DFT results

Crystal	Space group	Functional	Result
MgCrF6	R-3	r2SCAN+U	density 3.29 g/cm³; energy above competing phases -42 meV/atom
Br₃ClGa₂	Cm, no. 8	r2SCAN+rVV10	volume 30.1 Å³/atom
As₆Ca₅Sn₂	Pbam, no. 55	HSE06 hybrid DFT	calculated band gap 0.53 eV
AuLa₂NiSn₂	P3m1, no. 156	r2SCAN meta-GGA	density 8.44 g/cm³; energy above competing phases 40 meV/atom; cohesive energy 4.50 eV/atom; states at Fermi level 0.61 per eV per atom